crystal	space group	case	theory	remark	calculated band gap [eV]
TiV2Sb	Ama2	-	HSE06	-	0.0
Sc2Zr3N4	P-3m1	-	HSE06	-	0.0
Ga4Al3P4As3	R3m	-	PBEsol	-	1.2
CdAl4As4S	R3m	-	LDA	-	1.4
SnGeSTe	R3m	+0.8% biaxial strain in the (0001) plane	r²SCAN	-	0.6
TiNiGe	Pnma	-	HISS	-	0.0
In4Al2N3Sb3	P3m1	-	LDA	-	0.0
NbPdGe	P-6m2	-	PBEsol	-	0.0
K3OCl	P4/mbm	-	LDA	-	0.9
RbHgInBr6	P312	-	TASK	-	3.3
Pt2InF8	C2/m	+2% biaxial strain in the (010) plane	HSE06	-	0.0
TiNb3Pd8	Immm	-	r2SCAN+SOC	-	0.0
Ga2AlNP2	Imm2	-3% biaxial strain in the (001) plane	LDA	doubtful: the gap is so narrow that the bands may be crossed or inverted	0.0
Co4SnSi7	P-43m	-	r²SCAN	-	0.0
Rh3PtAl4	Pmmm	at 3 GPa	r2SCAN+D3(BJ)+SOC	-	0.0
Ti2SiGe	Cmmm	-	HSE06	-	0.0
ZnAl2B6	P6/mmm	-	rSCAN	-	0.0
Te2SeSO8	Cm	+2% biaxial strain in the (010) plane	revTPSS	-	3.1
TiRu3C	Pm-3m	on the lattice of ZrRu3C	HSE06	-	0.0
RbY2AgS4	P-6m2	-	HSE06	-	3.2
AgYAl4	Immm	on the lattice of MgYAl4	HSE06	-	0.0
PbBrI	P2_1/m	-2% biaxial strain in the (100) plane	HSE06	-	3.2
Fe2Zn2OS3	C222	-	HISS	doubtful	3.1
SnGe	Cmcm	on the lattice of AlGe	HSE06	-	0.0